harmonic transition-state theory on RPBE//rev-vdW-DF2 run on reaction Ni(dmap)2* → Ni(dmap)* + dmap* on Ni/Si-terminated NiSi(111) precovered with 1.3 dmap per nm², 1.54 nm² cell, dmap: 1-dimethylamino-2-propoxide (remark: an earlier saddle may be higher; may be too fast, as any rise to the separated fragments isn't counted) finished: 200 °C forward rate constant, log10(k/s⁻¹) = 6.7, 300 °C forward rate constant, log10(k/s⁻¹) = 7.7, 400 °C forward rate constant, log10(k/s⁻¹) = 8.4, log10 of the reactive sticking probability at 300 °C, assuming no blocking by the layer = 0.0
ωB97X-D3(BJ) (ωB97X-V for some structures) run on the product complex of the gas-phase ligand exchange WO(CH3)F3 + Al(CH3)3 → WO(CH3)2F2 + Al(CH3)2F, singlet finished: ΔS(298 K, 1 bar) relative to separated reactants = -197.3 J/(mol K)
RPBE at r²SCAN's lattice run on corundum (alumina), carbon–zinc complex (C_O–Zn_Al), charge +2, C1 symmetry, local vibrational mode: the highest of 2 (remark: its lab check passed, but had no case like this) finished: harmonic frequency = 1001 cm⁻¹
DFT-r2SCAN run on amorphous Ga-Zn oxide (Ga:Zn = 2:1), O atom (neighbours Ga at 1.87 Å (which has 4 O), Ga at 1.90 Å (4 O), Ga at 1.91 Å (4 O); 2.51 Å from the defect) at an O vacancy (charge 0; the missing O was bonded to 2 Ga and 1 Zn; nearest metals Ga at 1.6 Å, Zn at 1.8 Å, Ga at 2.3 Å, Ga at 2.5 Å and Zn at 3.4 Å) (remark: not checked against measurements; a learned potential made the glass; with the core hole its sign may differ) finished: initial-state ΔBE(O 1s) vs. the O mean in the defect-free film = 0.94 eV, ΔE_B(O 1s, initial state) with respect to the same site in the defect-free cell = 0.90 eV
DFT-r2SCAN run on HZO (HfZrO4) in No. 7, nitrogen–nitrogen complex (N_O–N_O), ordered alloy, lowest-energy configuration for each charge state (remark: not checked against measurements) finished: defect relaxation volume in charge state +3 at E_F = E_VBM = 11.8 Å3, relaxation volume ΔV_rel of the +3 charge state, Fermi energy at the conduction band edge = 18.1 Å3
rev-vdW-DF2//r²SCAN+rVV10 run on LaCl3(10-10), reaction La* + 3 Cl* + C2H6(g) → La vacancy + LaCl2(C2H5)(g) + HCl(g) at a top La atom (originally bonded to 8 Cl), 1.96 nm² surface cell (remark: r2SCAN+rVV10 missed its lab check on which materials etch) finished: overall reaction energy per atom removed = 7.03 eV
PBEsol on HSE06 geometries run on monoclinic HfO2 in P21/c, W on Hf's site next to a vacancy of Hf, charge -1, spin 1/2, about C1 symmetry, nucleus: Hf with 7 O at 2.04 to 2.26 Å, 4.28 Å from the atom with the most spin (remark: this charge is never the stable one) finished: site spin magnetisation (Voronoi-cell integration) = 0.001 electrons
DFT-r2SCAN run on diamond cubic silicon, bismuth–chlorine complex (Bi_Si–Cl_i), M_tot = 0 μ_B at q = +2, M_tot = 1 μ_B at q = +1 (remark: one charge is never the lowest (negative U); the pair isn't bound at some charges; this method missed its lab check) finished: (2+/+) thermodynamic transition level above the valence band edge = 0.40 eV, (2+/+) thermodynamic transition level below the conduction band edge = 0.38 eV
r²SCAN on HSE06 geometries run on diamond-cubic germanium in No. 227, substitutional chromium, at the measured lattice, charge 0, spin 1, about Td symmetry, nucleus: Ge with 4 Ge at 2.45 Å, 6.21 Å from the atom with the most spin, mean of 12 alike (remark: may be spin-contaminated) finished: site spin magnetisation (Voronoi-cell integration) = -0.015 electrons
LAK on r²SCAN geometries run on amorphous oxide with a metal composition of In:Ga:Zn = 10:1:1, O atom (bonded to 4 In; 3.84 Å from the defect) at an O vacancy (charge +2; the missing O was bonded to 4 In; nearest metals In at 2.0 Å, In at 2.2 Å, In at 2.3 Å, In at 2.3 Å and Ga at 3.4 Å) (remark: such values missed their lab check; a learned potential made the glass) finished: C_Q(¹⁷O) = 2.98 MHz
r²SCAN+rVV10 run on MFM capacitor at 0 V (ferroelectric: tetragonal P4mm BaTiO3 (001), both electrodes: Fe (001)), 16 cation planes thick, ending in TiO2 below and BaO above, bcc Fe strained to fit the film, abrupt single-domain model, polarized away from the top interface, reached by spontaneous reversal from the opposite polarity, planes counted from the interface that the polarization points away from (remark: not checked against measurements) finished: cation ⟨q_Bader⟩ in cation layer 7 = 1.56 e, cation ⟨q_Bader⟩ in cation layer 8 = 2.29 e, cation ⟨q_Bader⟩ in cation layer 9 = 1.56 e, cation ⟨q_Bader⟩ in cation layer 10 = 2.29 e, cation ⟨q_Bader⟩ in cation layer 11 = 1.56 e, cation ⟨q_Bader⟩ in cation layer 12 = 2.29 e
ωB97M-V/C-PCM//B3LYP-D4 run on the aqueous cleavage of the Sn-O bond of Sn(OH)-OSnOH (a cluster model of SnO) by H2O2 (keeping its O-O bond), 3 further explicit waters, etchant at 1 mol/L, a second alternative to the lowest path found, a path on which the metal first binds the new group (remark: this method missed its lab check; the metal has fewer neighbors than in many solids, so may react far more easily than its film; the metal may hold too few waters; ωB97M-V's barriers on metals are below measured ones; forms with a further bridge, which can be much lower, were left out) finished: Gibbs free energy of activation ΔG‡ at 25 °C for the greatest climb from the reactants or any previously reached minimum = 42.2 kJ/mol